First-principles data

NaAu2Ag2P4 (space group P-3m1, no. 164) by PBEsol => density of states within about 0.2 eV of the Fermi level 0.398 states/eV per atom
La2TiBiO6 (space group R3) by PBE+U => magnetic moment 0.1 μB per atom
Cd2Zn3Se2Te3 (space group Cm, no. 8) by Stillinger-Weber (force field) => shear modulus (Hill average) 25.58 GPa, Young's modulus (Hill average) 66.78 GPa, Poisson's ratio (Hill average) 0.305, longitudinal speed of sound in a polycrystal 4.003 km/s, transverse speed of sound in a polycrystal 2.119 km/s, elastic Debye temperature 232.1 K
SiGe (space group P6_3/mmc, no. 194) by MS2 => density of states within about 0.2 eV of the Fermi level 0.358 states/eV per atom, energy relative to the P3m1 structure 417.3 meV/atom
HfZr2CN2 (space group P3m1, no. 156) by PBEsol => formation energy -1.7 eV per atom
Mo4SSe7 (space group Cm, no. 8), +2.4% biaxial strain in the (100) plane, other dimensions held by GLLB-SC => calculated band gap 0.9 eV
PbGe3 (space group Cmcm, no. 63), on the lattice of SnGe3 by LDA => calculated band gap 0.0 eV
AuGaBr4, 2D sheet, on the lattice of AgGaBr4 by PBE (remark: doubtful) => electron effective mass 0.77 electron masses